{"formula": "diffusion of the pair of substitutional Pd and a vacancy on Al sites in bulk L12 Al3Sc", "xc": "RPBE", "remark": "not checked against measurements", "activation barrier for migration [eV]": 1.21}
{"formula": "Si3N4/Si(111)", "case": "N vacancy (charge -1; 2.2 Å into the amorphous Si3N4 from the interface; nearest its centre are Si at 1.1 Å, Si at 1.6 Å and Si at 2.1 Å) in a stack", "xc": "PBEsol on HSE06 geometries", "remark": "atoms' shifts narrowly missed their lab check; one small model of the interface", "initial-state N 1s core-level shift (CLS) in binding energy due to the defect for a single atom at 2.7 Å from its centre (2nd highest in value of 3 inequivalent sites there) [eV]": -0.10, "initial-state ΔBE(N 1s) due to the defect (single atom, highest ΔBE of 3 site types 2.7 Å from defect center) [eV]": 0.08, "defect-induced initial-state N 1s CLS of a single atom at 2.9 Å from the centre of the defect [eV]": -0.20, "defect-induced initial-state N 1s CLS of a single atom at 3.0 Å from the centre of the defect [eV]": -0.73, "defect-induced initial-state Si 2p CLS of a single atom at 3.3 Å from the centre of the defect [eV]": -0.13, "defect-induced initial-state Si 2p CLS of a single atom at 3.4 Å from the centre of the defect [eV]": -0.18}
{"formula": "C2H6 on clean AlN(10-10)", "case": "molecular adsorption, coverage 1.08 nm⁻²", "xc": "rev-vdW-DF2//r2SCAN+rVV10", "remark": "not checked against measurements", "adsorbate binding energy Eb (more negative = stronger binding) [eV]": -0.41}
{"formula": "HfO2", "sg": "Pca21", "case": "N on O's site next to Sr on Hf's site, charge 0, spin 1/2, on the O site with 3 Hf at a mean 2.10 Å, about C1 symmetry", "xc": "DD-PBE0 on HSE06 geometries", "remark": "the electron may be partly the host's own", "total net spin on hafnium atoms [electrons]": 0.01, "total net spin on nitrogen atoms [electrons]": 0.74, "total net spin on oxygen atoms [electrons]": 0.25, "total net spin on strontium atoms [electrons]": 0.00}